DFT results

Task: estimate the HSE06 with spin–orbit coupling result for the interface of MgSe with MgSSe (Se fraction 0.875) on a (001) MgSe substrate.
Answer: CBO (second layer relative to the first layer) -0.00299 eV, VBO (first layer relative to the second layer) 0.0195 eV, theoretical band gap of the first layer 3.52 eV and theoretical band gap of the second layer 3.54 eV

Q: What does a dielectric-dependent hybrid with spin–orbit coupling give for K0.5Ag0.5TaO3/CaTiO3 on SrTiO3(001) (remark: this method failed a lab check: barrier for electrons)?
A: The CBO (second layer relative to the first layer) is 0.0593 eV.

Q: What does HSE06 with spin–orbit coupling give for the interface of In0.25Ga0.75As0.625Sb0.375 with InAlAs (In fraction 0.4375) on a (001) InP substrate?
A: The CBO (second layer relative to the first layer) is 0.331 eV, the VBO (first layer relative to the second layer) is 0.701 eV, the theoretical band gap of the first layer is 0.496 eV and the theoretical band gap of the second layer is 1.53 eV.

Q: What does HSE06 with spin–orbit coupling give for the interface of AlGaSb (Al fraction 0.125) with InGaSb (In fraction 0.1875) on a (001) GaSb substrate?
A: The CBO (second layer relative to the first layer) is -0.170 eV, the VBO (first layer relative to the second layer) is -0.121 eV, the theoretical band gap of the first layer is 0.716 eV and the theoretical band gap of the second layer is 0.425 eV.

Task: estimate the HSE06 with spin–orbit coupling result for the interface of AlGaSb (Al fraction 0.0625) with AlGaSb (Al fraction 0.4375) on a (001) GaSb substrate.
Answer: CBO (second layer relative to the first layer) 0.317 eV, VBO (first layer relative to the second layer) 0.162 eV, theoretical band gap of the first layer 0.640 eV and theoretical band gap of the second layer 1.12 eV

Task: estimate the HSE06 with spin–orbit coupling result for In0.125Ga0.875As0.6875P0.3125/GaAs on GaAs(001).
Answer: CBO (second layer relative to the first layer) -0.0299 eV, VBO (first layer relative to the second layer) -0.105 eV, theoretical band gap of the first layer 1.44 eV and theoretical band gap of the second layer 1.30 eV

Q: What does HSE06 with spin–orbit coupling give for the interface of CdS with CdSe on a (001) CdS0.5Se0.5 substrate?
A: The CBO (second layer relative to the first layer) is -0.137 eV, the VBO (first layer relative to the second layer) is -0.510 eV, the theoretical band gap of the first layer is 2.00 eV and the theoretical band gap of the second layer is 1.35 eV.

Task: estimate the HSE06 with spin–orbit coupling result for the interface of SiGe (Ge fraction 0.125) with SiGe (Ge fraction 0.25) on a (001) Si0.75Ge0.25 substrate.
Answer: CBO (second layer relative to the first layer) 0.103 eV, VBO (first layer relative to the second layer) -0.0800 eV, theoretical band gap of the first layer 0.997 eV and theoretical band gap of the second layer 1.02 eV

Task: estimate the HSE06 with spin–orbit coupling result for the interface of InGaAs (In fraction 0.6875) with In0.1875Al0.125Ga0.6875As on a (001) In0.5Al0.5As substrate.
Answer: CBO (second layer relative to the first layer) 0.334 eV, VBO (first layer relative to the second layer) 0.0280 eV, theoretical band gap of the first layer 0.479 eV and theoretical band gap of the second layer 0.842 eV

Q: What does HSE06 with spin–orbit coupling give for the interface of In0.3125Ga0.6875As0.25Sb0.75 with Al0.375Ga0.625As0.0625Sb0.9375 on a (001) GaSb substrate?
A: The CBO (second layer relative to the first layer) is 0.590 eV, the VBO (first layer relative to the second layer) is 0.107 eV, the theoretical band gap of the first layer is 0.313 eV and the theoretical band gap of the second layer is 1.01 eV.

Task: estimate the HSE06 with spin–orbit coupling result for Ge/Hg0.125Zn0.875S0.3125Se0.6875 on GaAs(110) (remark: this method failed a lab check: barrier for electrons).
Answer: CBO (second layer relative to the first layer) -0.180 eV

Task: estimate the HSE06 with spin–orbit coupling result for In0.1875Ga0.8125Sb/In0.25Al0.75Sb on In0.25Al0.75Sb(001).
Answer: CBO (second layer relative to the first layer) 0.807 eV, VBO (first layer relative to the second layer) 0.379 eV, theoretical band gap of the first layer 0.232 eV and theoretical band gap of the second layer 1.42 eV

Task: estimate the HSE06 with spin–orbit coupling result for the interface of ZnMgSe (Zn fraction 0.9375) with Ge on a (110) GaAs substrate (remark: this method failed a lab check: barrier for electrons).
Answer: CBO (second layer relative to the first layer) -0.0495 eV

Q: What does HSE06 with spin–orbit coupling give for the interface of Si0.59375Ge0.375Sn0.03125 with Ge on a (001) Ge substrate?
A: The CBO (second layer relative to the first layer) is 0.390 eV, the VBO (first layer relative to the second layer) is -0.326 eV, the theoretical band gap of the first layer is 0.652 eV and the theoretical band gap of the second layer is 0.716 eV.

Q: What does HSE06 with spin–orbit coupling give for the interface of AlGaSb (Al fraction 0.75) with InAlAs (In fraction 0.9375) on a (110) GaSb substrate?
A: The CBO (second layer relative to the first layer) is -1.36 eV, the VBO (first layer relative to the second layer) is 0.358 eV, the theoretical band gap of the first layer is 1.34 eV and the theoretical band gap of the second layer is 0.334 eV.

Q: What does HSE06 with spin–orbit coupling give for the interface of InGaAs (In fraction 0.6875) with In0.4375Al0.5Ga0.0625As0.375P0.625 on a (001) InP substrate?
A: The CBO (second layer relative to the first layer) is 0.850 eV, the VBO (first layer relative to the second layer) is 0.456 eV, the theoretical band gap of the first layer is 0.477 eV and the theoretical band gap of the second layer is 1.78 eV.